Crystal & Space group & System & Functional & Surface energy [J/m2] \\
\hline
tetragonal C$_{4}$Ta$_{3}$Zr & I4/mmm & (001) surface plane & r2SCAN & 1.68 \\
SrRu2As2 & I4/mmm & (001) surface & r2SCAN & 0.73 \\